First-principles data

The reaction N-H* + Mo(NtBu)2(NMe2)2 → N-Mo(NtBu)2(NMe2)* + HNMe2 (Mo(NtBu)2(NMe2)2 = bis(tert-butylimido)bis(dimethylamido)molybdenum) at a full inhibitor layer of acetic acid (bound by AcOH + NH2* → C2H3O2* + NH3; 4.3 per nm²), less one molecule per cell, on amorphous Si3N4 with 4.3 NH2 and 4.3 NH per nm² (1.16 nm² cell) was studied in rev-vdW-DF2//r²SCAN+rVV10 (remark: not checked against measurements; its edge-sharing tetrahedra may be unusually reactive; one patch of a glass that a learned potential made; the separated products may be too high; the slab has a lower form), where its reaction energy (from the separated reactants to the separated products) equals -0.07 eV.
CH3CH(ads) → CH2CH(ads) + H(ads) on the Ru(10-15) surface was studied in optB88-vdW//rev-vdW-DF2 (remark: not checked against measurements), where its reaction energy (each species adsorbed separately) equals -0.16 eV.
Within RPBE//rev-vdW-DF2, the reaction N(CH3)2* + HI* → HN(CH3)2* + I* on Mo(110) (remark: not checked against measurements) is found to have a reaction energy (each species adsorbed separately) of -1.89 eV.
Within optB88-vdW//rev-vdW-DF2, the reaction Ta(N(CH3)2)4* → Ta(N(CH3)2)3* + N(CH3)2* on N-terminated ε-TaN(10-11) (remark: this method puts whole depositions too far uphill) is found to have a reaction energy (each species adsorbed separately) of -1.57 eV.
scission of surface-bound RhCl(PF3) into surface-bound RhCl and PF3 on Rh(111) predosed with N to 6.0 atoms/nm² (cell cross-section 1.01 nm^2) was studied in RPBE//rev-vdW-DF2 (remark: this method puts whole depositions too far uphill; the layer rearranges into a lower form than its reference; the layer has a lower arrangement that the search missed), where its reaction energy (each species adsorbed separately) equals 0.17 eV.
the reaction CH3OH* → CH3* + OH* on Si-terminated hexagonal MoSi2(10-11) was studied in optB88-vdW//rev-vdW-DF2 (remark: not checked against measurements), where its reaction energy (each species adsorbed separately) equals -1.76 eV.
the reaction Ta(CH3CH(CH2)CH3)Br4* → Ta(CH3C(CH2)CH3)Br4* + H* on Al-terminated Al3Ta(110) was studied in rev-vdW-DF2 (remark: this method puts whole depositions too far uphill), where its reaction energy (each species adsorbed separately) equals 0.54 eV.
The reaction BuSH → SBu* + H* (by S-H scission, opening one of the surface's Si-Ge bonds; BuSH = butanethiol) on Si0.5Ge0.5(100), with OH on each dimer's Si and H on its Ge, on alternate sides of the row (simulation cell cross-section 1.22 nm²) was studied in HSE06-D3(BJ)//r²SCAN+rVV10 (remark: not checked against measurements; one random arrangement of the alloy), where its reaction energy (from the separated reactants to the adsorbed products) equals -0.85 eV.
surface decomposition of SiF2N(CH3)2* to SiFN(CH3)2* + F* on the Si termination of TaSi2(10-12) was studied in rev-vdW-DF2 (remark: not checked against measurements), where its reaction energy (each species adsorbed separately) equals 0.55 eV.
CH3CH2OH(ads) → CH2CH2OH(ads) + H(ads) on the Co(0001) surface was studied in RPBE//rev-vdW-DF2 (remark: not checked against measurements), where its reaction energy (each species adsorbed separately) equals 0.55 eV.
Within optB88-vdW//rev-vdW-DF2, Al(N(CH3)2)3(ad) + IrF6(ad) → Al(N(CH3)2)3F(ad) + IrF5(ad) on IrAl(110) (Al/Ir-terminated) (remark: this method puts whole depositions too far uphill; the surface itself rearranges) is found to have a reaction energy (each species adsorbed separately) of -2.44 eV.
Within r²SCAN on r²SCAN+rVV10 geometries, the reaction Si-O + HCl → Si-Cl + H-O of one molecule with one Si-O bond in phosphosilicate glass with one P to eight Si (modelled as Si32P4O74) (at one 1.63 Å bond picked as typical, with the attacked Si bonded to 4 O, and the leaving O to 2 Si at an angle of 156° to the bond) (remark: the same calculation in r2SCAN+rVV10 missed its lab check on reaction energies; the glass is a bond-switching model) is found to have a reaction energy (from the free gas and the empty glass, negative if favourable) of 0.91 eV.
the reaction Mo((CH3)3CN)2(NH2)* → Mo((CH3)3CN)2(NH)* + H* on Mo/N-terminated β-Mo2N(001) was studied in r²SCAN+rVV10//rev-vdW-DF2 (remark: this method puts whole depositions too far uphill; the program warned about an electronic state), where its reaction energy (each species adsorbed separately) equals -0.10 eV.
The reaction Cl* + H* → HCl(g) (recombinative desorption) at the two atoms of one dimer (Ge-Cl and Ge-H) on otherwise clean pseudomorphic Ge0.875Sn0.125(001)-2×1 on Ge (−1.9% in-plane strain) (periodic surface cell, 2.56 nm²) was studied in HSE06-D3(BJ)//r²SCAN+rVV10 (remark: not checked against measurements; one random arrangement of the alloy), where its reaction energy (to the separated products) equals 1.83 eV, its reaction energy (to the adsorbed products, before desorption) equals 1.52 eV and its desorption energy of the gaseous product equals 0.31 eV.
Within rev-vdW-DF2//r²SCAN+rVV10, the reaction O-H* + RuO4 → O-RuO3(OH)* on OH-terminated amorphous TiO2 (4.1 OH nm⁻²) (simulation cell cross-section 1.46 nm²) (remark: not checked against measurements; one patch of a glass that a learned potential made) is found to have a reaction energy (from the separated reactants to the adsorbed products) of 0.27 eV.
Within rev-vdW-DF2, CH3N(C)CH2C(ads) → CH3N(C)CHC(ads) + H(ads) on the Ni(111) surface (remark: not checked against measurements) is found to have a reaction energy (each species adsorbed separately) of -0.02 eV.
The reaction [C5H13O2Si]* + Ru(tmm)(CO)3 → [C5H13O2Si]Ru(tmm)(CO)2* + CO (Ru(tmm)(CO)3 = tricarbonyl(trimethylenemethane)ruthenium) at a full inhibitor layer of trimethoxy(propyl)silane (bound by Si(nPr)(OMe)3 + H* → SiC5H13O2* + CH4O; 1.6 per nm²), less one molecule per cell, on OH-terminated amorphous Ta2O5 (4.7 OH nm⁻²) (simulation cell cross-section 1.27 nm²) was studied in optB88-vdW//r²SCAN+rVV10 (remark: not checked against measurements; one patch of a glass that a learned potential made; the slab has a lower form), where its reaction energy (from the separated reactants to the adsorbed products) equals 0.53 eV and its reaction energy (from the separated reactants to the separated products) equals 0.91 eV.
Within RPBE//rev-vdW-DF2, the reaction TiCpCl* → TiCl* + (Cp)* on Al-terminated Al3Ti(110) (remark: this method puts whole depositions too far uphill) is found to have a reaction energy (each species adsorbed separately) of 0.94 eV.
Within optB88-vdW//r²SCAN+rVV10, the reaction [C4H7O]* + Hf(MeCp)2Me(OMe) → Me* + [C4H7O]Hf(MeCp)2(OMe)* (Hf(MeCp)2Me(OMe) = methoxo(methyl)bis(methylcyclopentadienyl)hafnium) at a full inhibitor layer of butanal (bound by butanal → C4H7O* + ½ H2; 4.0 per nm²) on clean (110) facet of W (simulation cell cross-section 1.48 nm²) (remark: not checked against measurements; a product has no bond to the surface, and might desorb) is found to have a reaction energy (from the separated reactants to the adsorbed products) of -0.78 eV.
Within rev-vdW-DF2, Ti(NH2)Cl4* → TiCl4* + NH2* on N/Ti-terminated TiN(100) (remark: this method puts whole depositions too far uphill) is found to have a reaction energy (each species adsorbed separately) of -0.01 eV.
Within rev-vdW-DF2//r²SCAN+rVV10, the reaction [C4H10O3P]* + Mo(CO)6 → [C4H10O3P]Mo(CO)5* + CO at a full inhibitor layer of butylphosphonic acid (bound by BuPO3H2 + OH* → PC4H10O3* + H2O; 5.4 per nm²), less one molecule per cell, on OH-terminated amorphous Al2O3 (7.2 OH nm⁻²) (simulation cell cross-section 1.11 nm²) (remark: not checked against measurements; one patch of a glass that a learned potential made; the reference layer relaxed to a lower form; the slab has a lower form) is found to have a reaction energy (from the separated reactants to the adsorbed products) of 1.38 eV and a reaction energy (from the separated reactants to the separated products) of 1.39 eV.
Within RPBE//rev-vdW-DF2, the dissociation of adsorbed SiF2I2 into adsorbed SiF2I and I on the Co/Si-terminated CoSi(100) surface (remark: not checked against measurements) is found to have a reaction energy (each species adsorbed separately) of -1.48 eV.
Within RPBE//rev-vdW-DF2, CH3CHCHCH2(ads) → CH2CHCHCH2(ads) + H(ads) on the Ir(211) surface (remark: not checked against measurements) is found to have a reaction energy (each species adsorbed separately) of -0.49 eV.
Within rev-vdW-DF2, the reaction Hf(MeCp)(NH2)* → Hf(MeCp)(NH)* + H* on Hf/N-terminated HfN(100) (remark: this method puts whole depositions too far uphill; the program warned about an electronic state) is found to have a reaction energy (each species adsorbed separately) of -0.21 eV.
the reaction SiBrCl* → SiBr* + Cl* on Si-terminated NbSi2(10-12) was studied in RPBE//rev-vdW-DF2 (remark: not checked against measurements), where its reaction energy (each species adsorbed separately) equals -0.85 eV.
Within rev-vdW-DF2, the reaction cyclo[C(CH3)CH2CH2CHCH]* → MeCpH* + H* on Al/Sc-terminated Al3Sc(111) (MeCpH: 1-methylcyclopentadiene) (remark: not checked against measurements) is found to have a reaction energy (each species adsorbed separately) of -0.12 eV.
Within r²SCAN+rVV10, the reaction O-H* + RuCp2 → O-Ru(C5H5)* + CpH (RuCp2 = bis(cyclopentadienyl)ruthenium) at a full inhibitor layer of acetic acid (bound by AcOH + OH* → C2H3O2* + H2O; 3.4 per nm²) on amorphous SiO2 with 4.1 OH per nm² (1.45 nm² cell) (remark: not checked against measurements; one patch of a glass that a learned potential made; the separated products may be too high; the slab has a lower form) is found to have a reaction energy (from the separated reactants to the separated products) of 2.17 eV.
Within optB88-vdW//rev-vdW-DF2, the reaction SiHF2* → SiHF* + F* on Si-terminated MnP-type RhSi(011) (axes b < a < c) (remark: not checked against measurements) is found to have a reaction energy (each species adsorbed separately) of -0.20 eV.
the reaction Ru(Me-amd)2* → Ru(CH3NC(CH3)NCH2)(Me-amd)* + H* on Ru/Si-terminated CsCl-type RuSi(110) (Me-amd: N,N'-dimethylacetamidinate) was studied in r²SCAN+rVV10//rev-vdW-DF2 (remark: this method puts whole depositions too far uphill), where its reaction energy (each species adsorbed separately) equals 0.73 eV.
The reaction Si-CH3 + H2O → Si-OH + CH4 of one molecule with one Si-CH3 bond in carbon-doped oxide (SiCOH) with one CH3 per Si (amorphous Si22C22O33H66 model) (for one representative 1.84 Å Si–C bond, attacked Si coordinated by 3 O and 1 C, leaving C by 3 H and 1 Si, at 109°, 111° and 113° to the breaking bond) was studied in rev-vdW-DF2 on r²SCAN+rVV10 geometries (remark: the same calculation in r2SCAN+rVV10 missed its lab check on reaction energies; the glass is a bond-switching model), where its reaction energy (from the free gas and the empty glass, with the by-product removed to the gas, negative if favourable) equals -1.07 eV.
the reaction HCl* → Cl* + H* on Si-terminated C54-TiSi2(111) precovered with 10.3 Cl per nm² (cell cross-section 1.36 nm^2) was studied in optB88-vdW//rev-vdW-DF2 (remark: not checked against measurements; the surface itself rearranges; the layer rearranges into a lower form than its reference; an adsorbed state may be short-lived; the layer has a lower arrangement that the search missed; may include a further rebuilding of the surface), where its reaction energy (each species adsorbed separately) equals -0.65 eV.
Within r²SCAN+rVV10, the reaction O-H* + ZrCp(NMe2)3 → O-Zr(C5H5)(NMe2)2* + HNMe2 (first ligand exchange) on amorphous HfO2 with a surface OH concentration of 6.7 per nm² (periodic surface cell, 1.19 nm²) (remark: not checked against measurements; one patch of a glass that a learned potential made; other bonds change too) is found to have a reaction energy (from the separated reactants to the separated products) of -1.48 eV, a reaction energy (from the separated reactants to the adsorbed products, before desorption) of -2.11 eV and a desorption energy of the gaseous product of 0.63 eV.